* Ti3Ta2Ga2C4 in R-3m, compare: mixture: RPBE against the same mixture RPBE energy relative to the mixture of competing phases 19 meV/atom
* Pt$_2$Er$_3$ in P$\bar{3}$m1, compare: mixture: RPBE against the same mixture RPBE energy relative to the mixture of competing phases 29 meV/atom
* Co$_4$LaB$_4$ in P4$_2$/n, compare: mixture: RPBE against the same mixture RPBE energy relative to the mixture of competing phases -65 meV/atom
* KVO$_4$H$_2$ in Fdd2, compare: mixture: RPBE against the same mixture RPBE energy relative to the mixture of competing phases 15 meV/atom